Simulation summary

Within r2SCAN, an In atom (with a share of the trapped electrons; neighbours O at 2.14, 2.21, 2.23 and 2.29 Å; nearest metal Zn at 2.57 Å; 1.68 Å from the defect) at an O vacancy (charge 0; the missing O was bonded to 3 In and 1 Zn; nearest metals In at 1.7 Å, Zn at 2.0 Å, In at 2.5 Å, In at 2.9 Å and In at 2.9 Å) in low-density a-InGaZnO4 (ρ = 5.53 g/cm³) (remark: such values missed their lab check, which had only other elements; a learned potential made the glass) is found to have a quadrupole coupling C_Q of ¹¹⁵In of -190 MHz and a field-gradient asymmetry η of 0.81.
Within HSE06 on r2SCAN geometries, an In atom (bonded to 5 O; 3.38 Å from the defect) at an O vacancy (charge +2; the missing O was bonded to 3 In and 1 Zn; nearest metals Zn at 1.9 Å, In at 2.1 Å, In at 2.4 Å, In at 2.9 Å and In at 3.3 Å) in amorphous In-Zn oxide (In:Zn = 2:1) (remark: such values missed their lab check, which had only other elements; a learned potential made the glass; includes a lasting rearrangement of the glass) is found to have a quadrupole coupling C_Q of ¹¹⁵In of -210 MHz.
An In atom (bonded to 6 O at 2.03 to 2.59 Å) in a-In-Ga-O (cation ratio In:Ga = 3:1) (quenched structure 3, no defects) was studied in HSE06 on r2SCAN geometries (remark: such values missed their lab check, which had only other elements; a learned potential made the glass), where its quadrupole coupling C_Q of ¹¹⁵In equals -364 MHz.
Within HSE06 on r2SCAN geometries, an In atom (bonded to 6 O; 3.99 Å from the defect) at an O vacancy (charge +2; the missing O was bonded to 2 In, 1 Ga and 1 Zn; nearest metals In at 2.3 Å, In at 2.3 Å, Zn at 2.5 Å, Ga at 2.9 Å and In at 3.3 Å) in amorphous mixed oxide of indium, gallium and zinc in the atomic proportions 5:1:3 (remark: such values missed their lab check, which had only other elements; a learned potential made the glass; the structure isn't a minimum in HSE06; includes a lasting rearrangement of the glass) is found to have a quadrupole coupling C_Q of ¹¹⁵In of -97 MHz.
Within HSE06 on r2SCAN geometries, an In atom (bonded to 6 O; 3.65 Å from the defect) at an O vacancy holding one H (charge +1; as H on metal; the missing O was bonded to 1 In and 3 Zn; nearest metals Zn at 2.0 Å, Zn at 2.0 Å, In at 2.4 Å, Zn at 2.4 Å and Zn at 3.2 Å) in a-In-Zn-O (cation ratio In:Zn = 1:3) (remark: such values missed their lab check, which had only other elements; a learned potential made the glass) is found to have a quadrupole coupling C_Q of ¹¹⁵In of -141 MHz.
An In atom (bonded to 5 O at 2.06 to 2.23 Å) in amorphous In2O3 (a-In2O3) (quenched structure 1, no defects) was studied in LAK on r2SCAN geometries (remark: such values missed their lab check, which had only other elements; a learned potential made the glass), where its quadrupole coupling C_Q of ¹¹⁵In equals 196 MHz.
An In atom (bonded to 6 O; 3.49 Å from the defect) at interstitial H (charge +1; as a hydroxyl; nearest metals In at 2.3 Å, Ga at 2.6 Å, In at 2.6 Å, In at 2.7 Å and Ga at 2.9 Å) in amorphous mixed oxide of indium, gallium and zinc in the atomic proportions 2:2:1 was studied in r2SCAN (remark: such values missed their lab check, which had only other elements; a learned potential made the glass), where its quadrupole coupling C_Q of ¹¹⁵In equals 139 MHz and its field-gradient asymmetry η equals 0.26.
Within r2SCAN, an In atom (bonded to 6 O; 3.60 Å from the defect) at interstitial H (charge -1; as H on metal; nearest metals Ga at 1.6 Å, Zn at 2.4 Å, In at 2.7 Å, In at 3.3 Å and In at 3.3 Å) in amorphous mixed oxide of indium, gallium and zinc in the atomic proportions 2:1:1 (remark: such values missed their lab check, which had only other elements; a learned potential made the glass; usually not the lowest form at this charge) is found to have a quadrupole coupling C_Q of ¹¹⁵In of -170 MHz and a field-gradient asymmetry η of 0.71.